formula; symmetry; system; functional; remark; energy of substitution [eV]
Ba2AgCu; Pmc21, #26; La_Ba center (next to 4 Ag and 3 Cu), 1 in 16; BEEF-vdW; doubtful: it includes the strain energy of another functional's geometry; 0.3
chalcopyrite CuGaS2; -; Ge_S center, 1 in 16; HSE06; doubtful: it includes the strain energy of another functional's geometry; 3.2
Hf3Ge2; P4/mbm, #127; Au_Hf center (6-fold site), 1 in 18; LDA; doubtful: it includes the strain energy of another functional's geometry; 2.4
Pt2Al3; P-3m1, #164; Zn_Al center (11-fold site), 1 in 27; r²SCAN; doubtful; 0.9
InGa2AsSb2; P3m1; Zn substituting for Ga (site 2 of 4), 1 in 12; PBEsol; doubtful; 0.3
BaAl2S2Se2; Cccm, #66; P_S center, 1 in 8; r2SCAN+D4; -; 3.1
Sc2Ni6B; Fm-3m; Al substituting for B, 1 in 4; HSE06; -; 1.2
ordered Hf0.2Zr0.8Zn; P4/mmm, #123; Ti_Hf center, 1 in 4; PBEsol; -; 0.1